DFT results

When MoAl2 in I4/mmm, #139 (cell parameters taken from CoAl2) is calculated with PBEsol (remark: doubtful: differences from other cells or methods may come from unequal k-meshes, smearings or other settings), the C11 is 236.5 GPa, the C12 is 391.9 GPa, the C13 is 255.5 GPa, the C33 is 403.1 GPa and the C44 is 148.5 GPa.
We ran r2SCAN on NaUSe4 in R-3m, #166 (remark: doubtful: the cell is unstable against strain in DFT) and found that its C11 is 48.39 GPa, its C12 is 52.00 GPa, its C13 is 24.21 GPa, its C33 is 31.38 GPa and its C44 is -14.22 GPa.
When TaFeNi2 in P4/mmm is calculated with r2SCAN (remark: doubtful: the run may have ended in a false, metastable or unconverged electronic or spin state), the C11 is 214.4 GPa, the C12 is 129.9 GPa, the C13 is 234.1 GPa and the C33 is 284.9 GPa.
We ran SevenNet-l3i5 (machine-learned potential) on Hf8Mo in I4/mmm, #139 and found that its C11 is 61.00 GPa, its C12 is 127.3 GPa, its C13 is 82.03 GPa, its C33 is 129.8 GPa and its C44 is 30.35 GPa.
When Ga3Al5N7As in P3m1, #156 is calculated with PET-OMat-S (machine-learned potential), the C11 is 279.6 GPa, the C12 is 97.24 GPa, the C13 is 38.53 GPa, the C33 is 180.4 GPa and the C44 is -40.94 GPa.
When Pb3HgTe4 in R-3m is calculated with PBEsol (remark: doubtful: the cell is unstable against strain in DFT), the C11 is 54.58 GPa, the C12 is 47.87 GPa, the C13 is 39.46 GPa, the C33 is 61.59 GPa and the C44 is -8.06 GPa.
When Pd5Zn4Al in P4/mmm is calculated with PET-OMAD-S (machine-learned potential), the C11 is 144.3 GPa, the C12 is 165.4 GPa, the C13 is 141.3 GPa, the C33 is 188.7 GPa and the C44 is 79.64 GPa.
We ran LDA on LaAsO3 in R3m, #160 (cell parameters taken from LuAsO3) and found that its C11 is 158.9 GPa, its C12 is 297.0 GPa, its C13 is 120.2 GPa, its C33 is -2.90 GPa and its C44 is -17.06 GPa.
When Pt2CuAl4 in I4/mmm, #139 (cell parameters taken from Co2CuAl4) is calculated with r2SCAN (remark: doubtful), the C11 is 326.9 GPa and the C12 is 163.1 GPa.
When HfNb4CN4 in R3m, #160 is calculated with MACE-MPA-0 (machine-learned potential), the C11 is 301.3 GPa, the C12 is 322.9 GPa, the C13 is 247.4 GPa, the C33 is 373.8 GPa and the C44 is -130.6 GPa.
When trinickel silicide in Fm-3m, #225 is calculated with PBEsol (remark: doubtful: the cell is unstable against strain in DFT), the C11 is 215.8 GPa, the C12 is 243.0 GPa and the C44 is 127.4 GPa.
When TaTiCu in P4/nmm, #129 is calculated with PET-OMat-S (machine-learned potential), the C11 is 214.8 GPa, the C12 is 104.1 GPa, the C13 is 134.4 GPa, the C33 is 169.3 GPa and the C44 is 62.72 GPa.
We ran r2SCAN on TiGe in P4/mmm (remark: doubtful: the cell is unstable against strain in DFT) and found that its C11 is 213.1 GPa, its C12 is 65.30 GPa, its C13 is 92.22 GPa, its C33 is 227.0 GPa and its C44 is 30.06 GPa.
When VRu2MoN4 in P-3m1 is calculated with SevenNet-0 (machine-learned potential), the C11 is 415.6 GPa, the C12 is 211.9 GPa, the C13 is 178.9 GPa, the C33 is 709.9 GPa and the C44 is -88.89 GPa.
We ran rVV10 on TaMnCu6 in P4/mmm, #123 (remark: doubtful: the cell is unstable against strain in DFT) and found that its C11 is 134.0 GPa, its C12 is 153.1 GPa, its C13 is 111.0 GPa, its C33 is 210.0 GPa and its C44 is 77.94 GPa.
When GaBr2I in P63/mmc, #194 is calculated with SevenNet-l3i5 (machine-learned potential), the C11 is 10.19 GPa, the C12 is 4.32 GPa, the C13 is 11.37 GPa, the C33 is 35.56 GPa and the C44 is 0.14 GPa.
When Pu4LuCo3 in I4/mcm, #140 is calculated with SevenNet-0 (machine-learned potential) (remark: doubtful: it relaxed to a cell whose proportions differ from the given one's by over 8%), the C11 is 168.4 GPa, the C12 is 74.70 GPa, the C13 is 64.97 GPa, the C33 is 138.4 GPa and the C44 is -34.57 GPa.
When YLuO3 in R-3c, #167 is calculated with SevenNet-l3i5+D3(BJ) (machine-learned potential), the C11 is -70.63 GPa, the C12 is 523.5 GPa, the C13 is 74.16 GPa, the C33 is 171.7 GPa and the C44 is 61.66 GPa.
When diantimony trisulfide in R-3c, #167 is calculated with r2SCAN (remark: doubtful: it relaxed to a cell whose proportions differ from the given one's by over 8%), the C11 is 7.45 GPa, the C12 is 23.40 GPa, the C13 is 9.74 GPa, the C33 is 16.04 GPa and the C44 is 3.69 GPa.
We ran r2SCAN on B2 RhFe (cell parameters taken from RhGa) (remark: doubtful) and found that its C11 is 280.7 GPa.
When Ni5Al in P4/mmm, #123 is calculated with EAM (force field) (remark: doubtful: it relaxed to a cell whose proportions differ from the given one's by over 8%), the C11 is 87.13 GPa, the C12 is 109.8 GPa, the C13 is 95.83 GPa, the C33 is 130.4 GPa and the C44 is 83.44 GPa.
When CaAl2Te4 in P-42m is calculated with LDA, the C11 is 38.18 GPa, the C12 is 36.96 GPa, the C13 is 19.42 GPa, the C33 is 35.77 GPa and the C44 is -4.41 GPa.
When Ti3GeSi5 in I4mm, #107 is calculated with SevenNet-l3i5 (machine-learned potential), the C11 is 145.1 GPa, the C12 is 157.9 GPa, the C13 is 90.91 GPa, the C33 is 240.5 GPa and the C44 is 74.59 GPa.
When In2CaGe in Fm-3m, #225 is calculated with r2SCAN (remark: doubtful: the cell is unstable against strain in DFT), the C11 is 26.57 GPa, the C12 is 50.49 GPa and the C44 is 6.11 GPa.
We ran MACE-MPA-0 (machine-learned potential) on La2Co2ZnCd in P-3m1 and found that its C11 is 60.32 GPa, its C12 is 101.4 GPa, its C13 is 48.28 GPa, its C33 is 71.31 GPa and its C44 is 20.42 GPa.
We ran PET-OMat-S (machine-learned potential) on Pt4NiCuGa2 in P4/mmm (remark: doubtful: the cell is unstable against strain in DFT) and found that its C11 is 288.3 GPa, its C12 is 94.28 GPa, its C13 is 165.9 GPa, its C33 is 278.7 GPa and its C44 is 73.84 GPa.
When Ir2NbGe2 in I4/mmm, #139 is calculated with PET-OMat-S (machine-learned potential), the C11 is 261.0 GPa, the C12 is 144.3 GPa, the C13 is 136.4 GPa, the C33 is 301.4 GPa and the C44 is -6.30 GPa.
We ran r2SCAN on Ba2HfFeO6 in Fm-3m, #225 (remark: doubtful) and found that its C11 is 154.6 GPa, its C12 is 167.4 GPa and its C44 is 108.1 GPa.
When WCu4 in R-3m, #166 is calculated with EAM (force field), the C11 is 143.9 GPa, the C12 is 83.08 GPa, the C13 is 63.16 GPa, the C33 is 193.9 GPa and the C44 is 26.04 GPa.
When Sn3HgS4 in P-43m, #215 is calculated with PBEsol (remark: doubtful: the cell is unstable against strain in DFT), the C11 is 40.99 GPa, the C12 is 44.22 GPa and the C44 is -40.68 GPa.
We ran PBEsol on Mo6AlSi in P4/mmm, #123 (remark: doubtful: the cell is unstable against strain in DFT) and found that its C11 is 208.3 GPa, its C12 is 283.0 GPa, its C13 is 225.8 GPa, its C33 is 268.8 GPa and its C44 is 59.75 GPa.
We ran r2SCAN on Fe7Al in Fm-3m (remark: doubtful: the cell is unstable against strain in DFT) and found that its C11 is 129.4 GPa, its C12 is 182.0 GPa and its C44 is 93.59 GPa.